Simulation summary

Task: estimate the DFT (PBEsol) result for a (10-10)-oriented slab of Mg3Y3Zn2Al (about 13 Å thick (on the ordered crystal's own axes), with Dy for the outermost Y).
Answer: ⟨d_NN⟩ 2.858 Å, thickness t measured between outermost atomic centres 11.82 Å and nearest-neighbour separation between a substitutional atom and the host film 3.004 Å

Q: What does DFT (r2SCAN) give for the (11-20) surface of TaNiSi in R-3m (7.7 Å film)?
A: The ⟨d_NN⟩ is 2.347 Å, the slab thickness between the outermost nuclei is 5.812 Å and the min. internuclear distance is 2.307 Å.

Task: estimate the DFT (r2SCAN) result for the (10-10) surface of Sr5Mg in P-62m (18.2 Å film).
Answer: ⟨d_NN⟩ 3.888 Å, slab thickness between the outermost nuclei 17.04 Å and min. internuclear distance 3.720 Å

Task: estimate the DFT (PBEsol) result for the (100) surface of CaMnFeGe2 in I-4m2 (3.9 Å film).
Answer: ⟨d_NN⟩ 2.497 Å, slab thickness between the outermost nuclei 2.937 Å and min. internuclear distance 2.318 Å

Q: What does DFT (PBEsol) give for the (001) surface of VO in P4/nmm (13.4 Å film)?
A: The ⟨d_NN⟩ is 1.972 Å, the slab thickness between the outermost nuclei is 12.58 Å and the min. internuclear distance is 1.895 Å.

Task: estimate the DFT (r2SCAN) result for the (100) surface of BaVAs2O8 in C2/m (12.3 Å film).
Answer: ⟨d_NN⟩ 1.771 Å, slab thickness between the outermost nuclei 11.91 Å and min. internuclear distance 1.578 Å

Q: What does DFT (r2SCAN) give for the (110) surface of HfTe4 in P4/mcc (18.4 Å film)?
A: The ⟨d_NN⟩ is 2.864 Å, the slab thickness between the outermost nuclei is 18.25 Å and the min. internuclear distance is 2.721 Å.

Task: estimate the DFT (r2SCAN) result for the (101) surface of V5Cr4Ni in P4/mmm (5.7 Å film).
Answer: ⟨d_NN⟩ 2.312 Å, slab thickness between the outermost nuclei 4.768 Å and min. internuclear distance 2.242 Å

Task: estimate the DFT (r2SCAN) result for the (101) surface of YNi2Cu4 in I4/mmm (11.3 Å film).
Answer: ⟨d_NN⟩ 2.424 Å, slab thickness between the outermost nuclei 9.866 Å and min. internuclear distance 2.339 Å

Task: estimate the DFT (r2SCAN) result for the (001) surface of TaTi4C5 in I4/m (8.7 Å film).
Answer: ⟨d_NN⟩ 2.123 Å, slab thickness between the outermost nuclei 6.598 Å and min. internuclear distance 2.055 Å

Task: estimate the DFT (PBEsol) result for a (001)-oriented slab of MoPt2 (about 12 Å thick, with Pd for the outermost Pt).
Answer: ⟨d_NN⟩ 2.696 Å, thickness t measured between outermost atomic centres 10.89 Å and nearest-neighbour separation between a substitutional atom and the host film 2.671 Å

Task: estimate the DFT (PBEsol) result for the (10-10) surface of CrFe3Sb4 in P-3m1 (10.2 Å film).
Answer: ⟨d_NN⟩ 2.528 Å, slab thickness between the outermost nuclei 9.054 Å and min. internuclear distance 2.401 Å

Q: What does DFT (PBEsol) give for a (110)-oriented slab of Co2Pt (about 7 Å thick ({100} on the underlying cubic axes), with Rh for the outermost Co)?
A: The ⟨d_NN⟩ is 2.486 Å, the thickness t measured between outermost atomic centres is 5.693 Å and the nearest-neighbour separation between a substitutional atom and the host film is 2.490 Å.

Q: What does DFT (r2SCAN) give for the (110) surface of MgYPdAu in F-43m (4.8 Å film)?
A: The ⟨d_NN⟩ is 2.737 Å, the slab thickness between the outermost nuclei is 2.645 Å and the min. internuclear distance is 2.702 Å.

Q: What does DFT (r2SCAN) give for the (001) surface of Ca8Mg2Rh in C2/m (13.4 Å film)?
A: The ⟨d_NN⟩ is 3.100 Å, the slab thickness between the outermost nuclei is 11.99 Å and the min. internuclear distance is 2.733 Å.

Q: What does DFT (r2SCAN) give for the (100) surface of Zr5In in Cmmm (4.4 Å film)?
A: The ⟨d_NN⟩ is 2.974 Å, the slab thickness between the outermost nuclei is 2.181 Å and the min. internuclear distance is 2.965 Å.

Q: What does DFT (r2SCAN) give for the (110) surface of PdNiCu in I4mm (3.7 Å film)?
A: The ⟨d_NN⟩ is 2.418 Å, the slab thickness between the outermost nuclei is 2.012 Å and the min. internuclear distance is 2.381 Å.

Task: estimate the DFT (r2SCAN) result for the (100) surface of CoPtNi2 in I-4m2 (9.0 Å film).
Answer: ⟨d_NN⟩ 2.510 Å, slab thickness between the outermost nuclei 7.268 Å and min. internuclear distance 2.473 Å

Q: What does hybrid DFT (HSE06) give for the (0001) surface of magnesium orthovanadate in R-3m (4.6 Å film)?
A: The ⟨d_NN⟩ is 1.732 Å, the slab thickness between the outermost nuclei is 3.602 Å and the min. internuclear distance is 1.633 Å.

Task: estimate the DFT (r2SCAN) result for the (11-20) surface of HgSnS in P3m1 (9.9 Å film).
Answer: ⟨d_NN⟩ 2.675 Å and min. internuclear distance 2.554 Å

Task: estimate the DFT (r2SCAN) result for the (001) surface of Ni3Si4 in C2/m (17.9 Å film).
Answer: ⟨d_NN⟩ 2.285 Å, slab thickness between the outermost nuclei 16.34 Å and min. internuclear distance 2.208 Å

Task: estimate the r2SCAN+D3(BJ) result for a two-dimensional (2D) nanosheet of ordered Hf0.75Zr0.25Se1.5Te0.5 in Cm (2 layers).
Answer: ⟨d_NN⟩ 2.697 Å, thickness t measured between outermost atomic centres 9.860 Å and avg. interlayer spacing 6.417 Å

Q: What does DFT (r2SCAN) give for the (001) surface of Pt2Ni in I41/amd (17.1 Å film)?
A: The ⟨d_NN⟩ is 2.655 Å, the slab thickness between the outermost nuclei is 15.43 Å and the min. internuclear distance is 2.620 Å.

Q: What does DFT (r2SCAN) give for the (010) surface of YIrGe in Pnma (6.4 Å film)?
A: The ⟨d_NN⟩ is 2.615 Å, the slab thickness between the outermost nuclei is 4.447 Å and the min. internuclear distance is 2.489 Å.